DFT results

crystal	symmetry	theory	calculated lowest direct band-gap energy E_dir [eV]
InAl2PAs2	Imm2	HSE06@PBE	2.005